{"formula": "hexagonal Ca3Ag3SbPAs", "sg": "P-6", "xc": "MACE-MPA-0 (machine-learned potential)", "formation energy [eV/atom]": -0.72}
{"formula": "orthorhombic Hf3ZrC3O", "sg": "Pmmm", "xc": "DFT (LDA)", "remark": "doubtful: it includes the strain energy of another functional's geometry", "formation energy [eV/atom]": -1.61}